Calculated properties

- orthorhombic moly disilicide [Fmmm], Nb dopant on a Mo site (Nb_Mo), +0.75% (110) epitaxial strain, dopant fraction 1/9: SevenNet-0 (machine-learned potential) substitution energy 0.38 eV
- WMoO6 [Cmcm], Nb substituting for W, 1 in 4: PBE (remark: doubtful: it includes the strain energy of another functional's geometry) substitution energy -0.04 eV
- trigonal AgAlCo [P3m1], Li dopant on an Ag site (Li_Ag), 1/9 substitution: MACE-MPA-0 (machine-learned potential) substitution energy -0.77 eV
- WMo3Se4Te4 [P3m1], Bi substituting for Te (site 2 of 4), 1 in 12: rVV10 substitution energy 1.25 eV
- orthorhombic B2Co3Ni [Cmmm], Ga dopant on a Co site (Ga_Co) (site 3 of 3), 1/18 substitution: SevenNet-l3i5 (machine-learned potential) substitution energy -0.10 eV
- monoclinic zinc monosulfide [Cm], P dopant on a S site (P_S) (site 1 of 5), 1/15 substitution: PET-OMat-S (machine-learned potential) substitution energy 2.10 eV
- rhombohedral CdPbSeTe [R3m], As dopant on a Se site (As_Se), 1/7 substitution: LDA (remark: doubtful: it includes the strain energy of another functional's geometry) substitution energy 1.18 eV
- rhombohedral GST-124 [R-3m], Sn dopant on a Ge site (Sn_Ge), 1/4 substitution: PET-MAD-S 1.6 (machine-learned potential) substitution energy -0.62 eV
- diamond-cubic Ge [Fd-3m], P substituting for Ge, 1 in 32: LDA substitution energy 0.62 eV
- trigonal S3SeW2 [P3m1], In dopant on a W site (In_W) (next to 6 S), 1/8 substitution: PBE+D3(BJ) substitution energy 5.02 eV
- galena (lead monosulfide) [Fm-3m], Se dopant on a S site (Se_S), 1/16 substitution: PET-OMAD-S (machine-learned potential) substitution energy 0.09 eV
- cubic plumbous fluoride [Fm-3m], Na dopant on a Pb site (Na_Pb), 1/8 substitution: PBE substitution energy 0.98 eV